rev-vdW-DF2 predicts that the band of the C-H stretch of CH3 bonded to N (the 3rd highest in wavenumber of 3 such; 2 modes per cell) at the reacting site after the step SiMe3(NMe2) → SiMe3* + NMe2* on pristine α-Al2O3(0001) (1.4 nm² cell) (remark: not checked against measurements; the product may have lower forms) has an out-of-plane IR intensity per cell of 0.7 km/mol.

rev-vdW-DF2 gives the band of the Si-H stretch of SiH bonded to Si (one mode per cell) at the reacting site after the step Si2H5* → SiH* + SiH4(g) (at two bonded surface atoms (Si-Si2H5 and Si-H)) on (110)-oriented silicon with hydrogen surface termination outside the reaction site (1.3 nm² cell) (remark: not checked against measurements; the product may have lower forms) an out-of-plane IR intensity per cell of 2.7 km/mol.

DFT (PBEsol) predicts that the band of the rock of NH2 bonded to Si (mixed with the motion of the slab's own bonds; Si-N stretch of NH2 bonded to Si; 9 modes per cell) on low-cristobalite SiO2(101) (NH2 coverage: 4.9 nm⁻²) (1.6 nm² cell) (remark: not checked against measurements; one of several forms of this termination; rough, from few k-points) has an IR intensity per cell summed over both in-plane directions of 970 km/mol.

DFT (PBEsol) gives the band of the C-H stretch of CH3 bonded to N (the 2nd highest in wavenumber of 3 such; one mode per cell) at the reacting site after the step Hf(NEtMe)4 → Hf(NEtMe)3* + NEtMe* on adsorbate-free β-Si3N4(0001) surface (1.5 nm² cell) (remark: not checked against measurements; the product may have lower forms) an out-of-plane IR intensity per cell of 7.4 km/mol.

DFT (PBEsol) predicts that the band of the bend of OH bonded to Mo and Zn (the lower in wavenumber of 2 such; one mode per cell) at the reacting site after the step O-H* + MoO2Cl2 → O-MoO2Cl* + HCl on hydroxylated w-ZnO(0001) with a bridging OH density of 5.6 nm⁻² (1.1 nm² cell) (remark: not checked against measurements; the slab has an unscreened polarization field; the product may have lower forms; rough, from few k-points) has an IR intensity per cell summed over both in-plane directions of 66 km/mol.

DFT (PBEsol) predicts that the band of the bend of OH bonded to two Hf (the higher in wavenumber of 2 such; one mode per cell) at the reacting site before the step O-H* + SiMe3Cl → O-SiMe3* + HCl on HfO2(-111) (monoclinic, hydroxylated, terminal OH 2.3/nm², bridging OH 2.3/nm²) (1.3 nm² cell) (remark: not checked against measurements; rough, from few k-points) has an IR intensity per cell summed over both in-plane directions of 120 km/mol.

DFT (PBEsol) gives the band of the antisymmetric Zr-F stretch of F bonded to three Zr (mixed with the Zr-F stretch of F bonded to two Zr; 3 modes per cell) on fluorinated monoclinic ZrO2(-111), with 18.0 F per nm² (1.3 nm² cell) (remark: not checked against measurements; rough, from few k-points) an IR intensity per cell summed over both in-plane directions of 83 km/mol.

r²SCAN+rVV10 predicts that the band of the N-H stretch of hydrogen-bonded NH bonded to two Si (the lower in wavenumber of 2 such; one mode per cell) on a-Si2N2O surface model with a mixed termination of NH2 at 1.7/nm², OH at 3.4/nm² and NH at 3.4/nm² (1.2 nm² cell) (remark: not checked against measurements; one small patch, and a learned potential made the glass) has an out-of-plane IR intensity per cell of 12 km/mol.

r²SCAN+rVV10 gives the band of the bend of AsH bonded to three Ga (12 modes per cell) on GaAs(110) with 1 ML OH atop surface Ga and 1 ML H atop surface As (one per site) (1.4 nm² cell) (remark: not checked against measurements) an out-of-plane IR intensity per cell of 1.5 km/mol.

DFT (PBEsol) gives the band of the bend of NH bonded to three Ti (mixed with the skeletal bend at NH bonded to three Ti; the 3rd highest in wavenumber of 3 such; 17 modes per cell) on TiN(111), with a full layer of NH in the places of the next N (0.9 nm² cell) (remark: not checked against measurements; an idealized termination) an out-of-plane IR intensity per cell of 0.1 km/mol.

rev-vdW-DF2 gives the band of the bend of GeH bonded to three Ge (2 modes per cell) at the reacting site after the step Ge-H* + HfCl4 → Ge-HfCl3* + HCl on H/Ge(100)-(2×1) at 1 ML coverage (one H on each dimerized Ge) (1.3 nm² cell) (remark: not checked against measurements; the product may have lower forms) an out-of-plane IR intensity per cell of 0.7 km/mol.

rev-vdW-DF2 predicts that the band of the O-H stretch of OH bonded to three In (one mode per cell) at the reacting site after the step O-H* + MoO2Cl2 → O-MoO2Cl* + HCl on hydroxylated bixbyite In2O3(111) surface with 3.4 bridging OH/nm² (1.8 nm² cell) (remark: not checked against measurements; the product may have lower forms) has an out-of-plane IR intensity per cell of 18 km/mol.

DFT (PBEsol) gives the band of the bend of OH bonded to two Zn (the highest in wavenumber of 3 such; one mode per cell) on amorphous InGaZnO4 with 6.9 OH/nm² (1.2 nm² cell) (remark: not checked against measurements; one small patch, and a learned potential made the glass; rough, from few k-points) an IR intensity per cell summed over both in-plane directions of 140 km/mol.